Computed values

* Zn2Ag3CuSi2S8 (space group P1): PBEsol average volume per atom 19.5 Å³ per atom
* RbCrTeO6 (space group P312), at 15 GPa: M06-2X maximum spin magnetic moment on a single atom 1.370 μB
* copper silver niobium oxide Cu3AgNb4O12 (space group P1), pressure: 2.5 GPa: PBEsol average volume per atom 11.0 Å³ per atom
* intermetallic Ti5In (space group Cmmm), +1.5% strain applied along the [010] axis: PET-MAD-S 1.6 (machine-learned potential) average volume per atom 17.9 Å³ per atom